| compound | space group | case | theory | lowest zone-center optical phonon frequency (negative if imaginary) [1/cm] |
|---|---|---|---|---|
| Pt3 Rh1 | Pm-3m, cubic | 2 GPa | DFT-HSE06 | 135.9 |